Crystal, Space group, Case, Theory, Result
In₃AgLa, #107, -, BEEF-vdW, DOS within ~0.2 eV of EF 0.347 states/eV per atom
rocksalt tantalum monocarbide, -, uniaxial strain ε = +3% along [111], LAK, DOS within ~0.2 eV of EF 0.303 states/eV per atom; Fermi velocity averaged over the Fermi surface 9.940 10⁵ m/s; uniaxial stress σ (positive in tension) 13.55 GPa
AgSb, Fm-3m, -, HSE06, DOS within ~0.2 eV of EF 0.450 states/eV per atom; Fermi velocity averaged over the Fermi surface 12.67 10⁵ m/s
Al₂PAs, #166, ε_biax = +0.8% in the (0001) plane, PBEsol, DOS within ~0.2 eV of EF 0.332 states/eV per atom; E_strain 0.991 meV/atom; direction-averaged in-plane stress σip (positive for tension) 1.050 GPa